Computed values

Formula; Space group; Method; Remark; top zone-centre optical mode [1/cm]
cubic Na3PSe4; I-43m; GGA-PBE; without LO-TO splitting; 394